Formula; Space group; System; Method; Remark; Result
Ca-doped wurtzite Al0.67Sc0.33N with 6.25% cation substitution and compensating N vacancies on 2.08% of N sites; -; 0 GPa, Al29Sc16Ca3N47 quasirandom supercell, single configuration; LDA; -; vL along c at constant D 8.44 km/s
SiH2(NMe2)2 adsorbed on α-cristobalite SiO2(101) with 4.9 single silanols per nm²; -; molecularly adsorbed at 0.61 per nm²; HSE06-D3//r²SCAN+rVV10; the same calculation in r2SCAN+rVV10 missed its lab check; energy of adsorption, negative when adsorption is favorable -1.01 eV
Ir; Fm-3m, no. 225; H-O pair (interstitial H and O off-centre on a vacant Ir site), 108-site cell, pair separation 2.38 Å, no common host neighbours, H with 3 and O with 3 Ir neighbours; r2SCAN; -; O off-site displacement 1.11 Å
substitutional Ti at a lattice site 4.5 Å below the stepped Rh(211) surface; -; -; r²SCAN+rVV10 on rescaled rev-vdW-DF2 geometries; "the same calculation in rev-vdW-DF2 missed its lab check on pure metals; the slab may have a lower magnetic state"; substitution energy of Ti for Rh relative to bulk Ti and bulk Rh -2.37 eV
amorphous In-Ga-Zn oxide (In:Ga:Zn = 3:1:2); -; O atom (bonded to 3 In at 2.12 to 2.23 Å), defect-free, quenched sample 7; HSE06 on r²SCAN geometries; "such values missed their lab check; a learned potential made the glass"; ¹⁷O C_Q 2.26 MHz
a-In-Zn-O (cation ratio In:Zn = 1:5); -; O atom (bonded to 1 In and 3 Zn at 2.01 to 2.10 Å), defect-free quenched configuration #2; LAK on r²SCAN geometries; "such values missed their lab check; a learned potential made the glass"; ¹⁷O C_Q 2.94 MHz
H interstitial in amorphous In-Ga-Zn-O (In:Ga:Zn = 2:2:1); -; 168-atom supercell, sample 8; HSE06 (relaxed in HSE06); "a learned potential made the glass; not checked against measurements; the RPA puts such levels lower in energy"; "energy below the CB edge at which the formation energies of the most stable +1 site and the most stable -1 site cross (hydride only for charge -1) -0.75 eV; defect level +1/-1 below EC (positive = below the CBM), with each charge state at its minimum-energy site -0.57 eV"
the intermediate in the aqueous oxidation of the Si-Si bond of SiH(SiH3)F-SiH3 (a cluster model of silicon) by peracetic acid; -; "3 further explicit waters, etchant at 1 mol/L, multistep oxidation; at this point: adduct"; B3LYP-D4/C-PCM; -; "Si–Si distance to the leaving group 2.359 Å; Si-O bond length (entering group) 1.982 Å; angle between the newly formed bond and the leaving-group bond 91 deg"
amorphous In2O3 (a-In2O3); -; O atom (bonded to 4 In at 2.15 to 2.33 Å), defect-free quenched configuration #4; LAK on r²SCAN geometries; "such values missed their lab check; a learned potential made the glass"; ¹⁷O C_Q 3.21 MHz
amorphous InGaZnO4 of low density (5.53 g/cm³); -; "O atom (bonded to 1 Ga and 2 Zn; to 1 In, 1 Ga and 2 Zn without the defect; 2.61 Å from the defect) at an O vacancy holding one H (charge -1; as H on metal; the missing O was bonded to 1 Ga and 2 Zn; nearest metals Ga at 1.8 Å, Zn at 2.1 Å, Zn at 2.6 Å, In at 2.9 Å and Ga at 3.1 Å)"; r2SCAN; "such values missed their lab check; a learned potential made the glass; the structure isn't a minimum in HSE06; it may ionize in a larger cell; metals trap two of the electrons, and in HSE06 such forms are almost never as stable as charge +1; includes a lasting rearrangement of the glass"; "¹⁷O C_Q 4.28 MHz; quadrupolar asymmetry parameter ηQ 0.45"
S-site Si in free-standing 1T-HfS2 single layer; -; -; rev-vdW-DF2; such values missed their lab check; "(-/0) defect level above the top of the valence band 1.03 eV; (-/0) defect level below the bottom of the conduction band 0.19 eV; ε(0/-1) vs. vacuum -5.49 eV; (2-/-) defect level above the top of the valence band 1.41 eV; (2-/-) defect level below the bottom of the conduction band -0.19 eV; ε(-1/-2) vs. vacuum -5.11 eV"
loss of a C atom from CCHCCHCHCC* to the Ru(0001) surface, leaving CCHCHCCHC* + C*; -; -; RPBE//rev-vdW-DF2; not checked against measurements; reaction energy with each species adsorbed separately -0.66 eV
Al; Fm-3m, no. 225; jump of one solute Si atom into a neighboring Al vacancy, migration path of 2.83 Å, initial-to-final site vector (0, 0.5, 0.5) in crystal coordinates; RPBE; not checked against measurements; activation barrier for the jump 0.50 eV
the reaction NH2* + O* → NH* + OH* on Al/Co-terminated CoAl(110); -; -; r²SCAN+rVV10//rev-vdW-DF2; "the same calculation in rev-vdW-DF2 missed its lab check; a lower minimum lies just before the saddle; the slab's lower magnetic state isn't used"; ΔE‡ from the separately adsorbed reactants 0.86 eV
HfO2(-111) (monoclinic, clean surface); -; F atom (bonded to 2 Hf of the surface) of reacted NF3 (split into NO (with O from the slab, with no bond to the surface) and 3 × F (on Hf)), surface coverage 0.76 nm⁻²; PBEsol ΔSCF on r²SCAN+rVV10 geometries; "its lab check passed, but had no case like this; other products may be lower"; F 1s binding energy (referenced to the vacuum level of the adsorbate-free surface, calibrated to one measured line) 690.39 eV
gaseous CoCl2; -; name: cobalt dichloride; ωB97M-V//ωB97X-D3(BJ); -; "Co 3d contribution to the orbital occupied by the extra electron at the optimized anion geometry 68 %; Co 4s contribution to the orbital occupied by the extra electron at the optimized anion geometry 30 %; rms radius of the added electron's orbital at the anion equilibrium geometry 1.2 Å"